First-principles data

## intermetallic FeRu3Ga12 (space group #38), biaxial ε_∥ = +3.6%, (001) plane
hybrid DFT (HSE06) results
lowest q = 0 optical phonon frequency ν_opt (minus sign if imaginary): 63.78 cm⁻¹

## HfTiCN (space group #31)
DFT (PBEsol) results
lowest q = 0 optical phonon frequency ν_opt (minus sign if imaginary): 58.17 cm⁻¹
electron-phonon coupling constant λ: 0.534
electronic MFP λ_e (T = 300 K): 4.848 nm